Computed values

Hg3ZnSe4 (I-42m), chlorine in an interstitial position by r²SCAN+rVV10 (remark: with the framework broken) => binding energy Eb of one inserted Cl atom -0.54 eV
Pt2Te (P6_3/mmc), chlorine in an interstitial position by r2SCAN meta-GGA (remark: sensitive to the k-mesh, with the framework broken) => binding energy Eb of one inserted Cl atom -0.97 eV
Ni7PtSi8 (P-1), interstitial Cl by r2SCAN meta-GGA (remark: with the framework broken) => binding energy Eb of one inserted Cl atom -4.31 eV
Hf2TiN3 (I4/mmm), chlorine in an interstitial position by r2SCAN meta-GGA (remark: with the framework broken) => binding energy Eb of one inserted Cl atom -5.74 eV
Ni5Ge3 (C2/c), chlorine in an interstitial position by r2SCAN meta-GGA (remark: with the framework broken) => binding energy Eb of one inserted Cl atom -2.55 eV
AgCu2SbTe4 (I-42m), chlorine in an interstitial position by r²SCAN+rVV10 (remark: with the framework broken) => binding energy Eb of one inserted Cl atom 0.06 eV
Zr2AlC MAX phase (P63/mmc), interstitial Cl by r2SCAN meta-GGA (remark: with one Al atom pushed out of its site, with the framework broken) => binding energy Eb of one inserted Cl atom 2.32 eV
Pt2Ga2Al (P-3m1), chlorine in an interstitial position by r2SCAN meta-GGA (remark: with the framework broken) => binding energy Eb of one inserted Cl atom -2.14 eV
IrZn15 (P-6m2), chlorine in an interstitial position by r2SCAN meta-GGA (remark: for that concentration alone, with the framework broken) => binding energy Eb of one inserted Cl atom 0.43 eV
SrPr4Sn15 (P4/mmm), chlorine in an interstitial position by r2SCAN meta-GGA (remark: with one Sn atom pushed out of its site, with the framework broken) => binding energy Eb of one inserted Cl atom 1.44 eV
Cu3Ti-type Cu3Sn, chlorine in an interstitial position by r2SCAN meta-GGA (remark: with the framework broken) => binding energy Eb of one inserted Cl atom -1.83 eV
TaGe (P2_13), chlorine in an interstitial position by r2SCAN meta-GGA => binding energy Eb of one inserted Cl atom -3.68 eV, effective volume of one added chlorine atom 22.4 Å3, total magnetic moment of the cell with one extra Cl atom relative to the pristine cell 0.00 Bohr magnetons
Ti6N (P-31m), chlorine in an interstitial position by r2SCAN meta-GGA => binding energy Eb of one inserted Cl atom 0.82 eV, effective volume of one added chlorine atom 15.8 Å3, total magnetic moment of the cell with one extra Cl atom relative to the pristine cell 0.00 Bohr magnetons
scheelite-type yttrium vanadate (I4_1/a), chlorine in an interstitial position by r2SCAN meta-GGA (remark: with the framework broken) => binding energy Eb of one inserted Cl atom -4.59 eV
Zr4InN2 (Cmcm), chlorine in an interstitial position by r2SCAN meta-GGA (remark: with the framework broken) => binding energy Eb of one inserted Cl atom -1.99 eV
trinickel boride (Pnma), chlorine in an interstitial position by r2SCAN meta-GGA (remark: with one B atom pushed out of its site, with the framework broken) => binding energy Eb of one inserted Cl atom -3.55 eV
Zr5Ga2C3 (R-3m), chlorine in an interstitial position by r2SCAN meta-GGA (remark: with one Ga atom pushed out of its site, with the framework broken) => binding energy Eb of one inserted Cl atom 1.80 eV
HfTa2N (P4/nmm), interstitial Cl by r2SCAN meta-GGA (remark: with one N atom pushed out of its site, sensitive to the k-mesh, with the framework broken) => binding energy Eb of one inserted Cl atom -0.80 eV
HfTi3N2 (Amm2), chlorine in an interstitial position by r2SCAN meta-GGA => binding energy Eb of one inserted Cl atom -1.18 eV, effective volume of one added chlorine atom 11.2 Å3, total magnetic moment of the cell with one extra Cl atom relative to the pristine cell 0.00 Bohr magnetons
MAX-phase Zr2GaC, chlorine in an interstitial position by r2SCAN meta-GGA (remark: with one Ga atom pushed out of its site, with the framework broken) => binding energy Eb of one inserted Cl atom 2.30 eV
Re2RhPt8 (C2/m), interstitial Cl by r2SCAN meta-GGA => binding energy Eb of one inserted Cl atom -5.67 eV, effective volume of one added chlorine atom 23.0 Å3, total magnetic moment of the cell with one extra Cl atom relative to the pristine cell 0.00 Bohr magnetons
LuAM (LuAM), chlorine in an interstitial position by r2SCAN meta-GGA (remark: with the framework broken) => binding energy Eb of one inserted Cl atom -1.56 eV
AlRuO4 (P2_1/c), chlorine in an interstitial position by r2SCAN meta-GGA (remark: with the framework broken) => binding energy Eb of one inserted Cl atom -4.50 eV
iridium monoboride (P-6m2), chlorine in an interstitial position by r2SCAN meta-GGA (remark: with the framework broken) => binding energy Eb of one inserted Cl atom -4.25 eV